Computed values

the zirconium tin telluride ZrSnTe4 in #10 (under uniaxial strain of +3% in the [001] direction, other dimensions fixed) was studied in DFT-LDA, where its density of states within about 0.2 eV of the Fermi energy equals 0.487 states/eV per atom.